1. BaZnSe2 (Pnma): r²SCAN+rVV10 Ba 5p PDOS per atom integrated over occupied states 6.0, VBM-referenced center of mass of the occupied Ba 5p partial DOS -12.26 eV, Zn 3d PDOS per atom integrated over occupied states 10, VBM-referenced center of mass of the occupied Zn 3d partial DOS -6.28 eV, Se 4p PDOS per atom integrated over occupied states 5.3, VBM-referenced center of mass of the occupied Se 4p partial DOS -1.65 eV
2. La<sub>3</sub>SbN (P4/mbm): r²SCAN+rVV10 Sb 5p PDOS per atom integrated over occupied states 3.6, antimony 5p band centre (filled states only, Fermi level at zero) -3.00 eV, N 2p PDOS per atom integrated over occupied states 3.8, nitrogen 2p band centre (filled states only, Fermi level at zero) -3.31 eV
3. C<sub>15</sub>H<sub>8</sub>F<sub>3</sub>NO<sub>2</sub> (Cc): r²SCAN+rVV10 C 2p PDOS per atom integrated over occupied states 2.6, VBM-referenced center of mass of the occupied C 2p partial DOS -4.73 eV, H 1s PDOS per atom integrated over occupied states 0.7, VBM-referenced center of mass of the occupied H 1s partial DOS -5.43 eV, O 2p PDOS per atom integrated over occupied states 4.6, VBM-referenced center of mass of the occupied O 2p partial DOS -3.02 eV
4. Zr<sub>3</sub>AgGa<sub>3</sub> (C2/m): r2SCAN meta-GGA Zr 4d PDOS per atom integrated over occupied states 3.0, zirconium 4d band centre (filled states only, Fermi level at zero) -1.58 eV, Ag 4d PDOS per atom integrated over occupied states 9.6, silver 4d band centre (filled states only, Fermi level at zero) -5.57 eV, Ga 4s PDOS per atom integrated over occupied states 1.1, gallium 4s band centre (filled states only, Fermi level at zero) -6.73 eV